| Compound | Symmetry | System | Method | Average DOS within approximately ±0.4 eV of the Fermi level [states/eV per atom] |
|---|---|---|---|---|
| HfSb2 | P4/nmm | neutral Sb-on-Hf antisite, 24-atom cell | HSE06 | 0.313 |
| Al1 In1 Sc4 Si4 | P4/m, No. 83 | - | HSE06 | 0.278 |